Calculations on IrNi₃La₄ in P3̄m1 with r²SCAN yield a magnetic moment of 0.0 Bohr magnetons per atom.